DFT-r2SCAN run on Ti on Hf's site in a stack of monoclinic HfO2(010) between TiN(001) electrodes with 7.5 more O per nm², 10.7 Å from the electrode's outer plane at interface 2, in the monoclinic HfO2, at a site bonded to 7 O, 9.4×10¹³ per cm² (remark: one site in one model) finished: charge state of the defect when the electrode sets the Fermi level = 0.00 e, Bader electrons gained by the electrode from the defect = -0.01, titanium Bader charge = 2.35 e, shortest bond distance from the Ti atom, to a neighboring O = 1.860 Å
DFT-r2SCAN run on Mg_Al in the Mo(110)/a-Al2O3/Mo(110) stack with 6.2 excess O per nm², in amorphous Al2O3, 9.4 Å from the outermost electrode layer at interface 2, site with 4 O nearest neighbours, areal density 8.9×10¹³ cm⁻² (remark: one site in one model) finished: charge state of the defect when the electrode sets the Fermi level = -1 e, Bader electrons gained by the electrode from the defect = -0.45, magnesium Bader charge = 1.74 e, shortest bond distance from the Mg atom, to a neighboring O = 1.850 Å
DFT-r2SCAN run on Mo on Hf's site in a stack of monoclinic HfO2(010) between Mo(110) electrodes, within the monoclinic HfO2 layer, d = 10.4 Å from the electrode's outermost plane, interface 1, 7 O neighbours, 9.4×10¹³ cm^-2 (remark: one site in one model; another charge is nearly as low) finished: charge state of the defect when the electrode sets the Fermi level = -1 e, Bader electrons gained by the electrode from the defect = -0.23, molybdenum Bader charge = 1.96 e, shortest bond distance from the Mo atom, to a neighboring O = 2.020 Å